Within r²SCAN, Ga replacing Si (Ga_Si) (site 6 of 7) in Si7C3Ge4 [Imm2] (14.3% Ga doping) is found to have a density of states within about 0.4 eV of the Fermi energy of 0.118 states/eV per atom.
Within GGA-PBE, Bi replacing Sn (Bi_Sn) in SnLa3 [Pm-3m] (1 out of 8) is found to have a density of states within about 0.4 eV of the Fermi energy of 1.201 states/eV per atom.
A neutral vacant O site (Va_O) in Ga2CO [P3m1] (36-site supercell) was studied in MS2, where its density of states within about 0.4 eV of the Fermi energy equals 0.163 states/eV per atom.
Sn2CdZnO4 [P4/mmm] was studied in GGA-PBEsol, where its density of states within about 0.4 eV of the Fermi energy equals 0.181 states/eV per atom, its GH equals 35.46 GPa, its aggregate Young's modulus Y (VRH) equals 97.22 GPa, its c11 equals 180.7 GPa, its c12 equals 96.14 GPa and its c13 equals 96.07 GPa.
Mo2WNbSe8 [P3m1] was studied in PBE+D3(BJ), where its density of states within about 0.4 eV of the Fermi energy equals 0.218 states/eV per atom.
Within GGA-PBE, a neutral C vacancy (site 1 of 3) in Zr4WC5 [R-3m] (30-atom cell) is found to have a density of states within about 0.4 eV of the Fermi energy of 0.264 states/eV per atom.
Within r²SCAN, ReMo3S5Te2Se [Pm] (remark: doubtful) is found to have a density of states within about 0.4 eV of the Fermi energy of 0.312 states/eV per atom.
A neutral vacant B site (Va_B) in TiTaB4 [P6/mmm] (24-site supercell) was studied in GGA-PBEsol, where its density of states within about 0.4 eV of the Fermi energy equals 0.166 states/eV per atom.
Within TPSS, a neutral vacant C site (Va_C) in Ge3C [P3m1] (36-site supercell) is found to have a density of states within about 0.4 eV of the Fermi energy of 0.206 states/eV per atom.
Within GGA-PBE, VTiO4 [Pc] is found to have a density of states within about 0.4 eV of the Fermi energy of 0.352 states/eV per atom, a spin polarization around the Fermi energy of 91.83 % and a max. atomic spin moment ms of 0.933 Bohr magnetons.
Within DFT-LDA, a neutral native Al interstitial (Al_i) in AlAg [P-6m2] (+0.8% biaxial strain in the (0001) plane, 36-atom supercell) is found to have a density of states within about 0.4 eV of the Fermi energy of 0.284 states/eV per atom.
Within GGA-PBEsol, Ga replacing Si (Ga_Si) (8-fold site) in CuZrSi2 [P4/nmm] (1 out of 16) is found to have a density of states within about 0.4 eV of the Fermi energy of 0.413 states/eV per atom.
MoTa2TiSi8 [Pmm2] was studied in WC, where its density of states within about 0.4 eV of the Fermi energy equals 0.452 states/eV per atom.
Within DFT-LDA, ZrSnS2Se2 [Pm] (remark: doubtful) is found to have a density of states within about 0.4 eV of the Fermi energy of 0.198 states/eV per atom.
Within PBE+D3, ordered CdS0.5Se0.5 [R-3m] is found to have a density of states within about 0.4 eV of the Fermi energy of 0.115 states/eV per atom.
Within r²SCAN, WTaS3Te [P3m1] is found to have a density of states within about 0.4 eV of the Fermi energy of 0.402 states/eV per atom.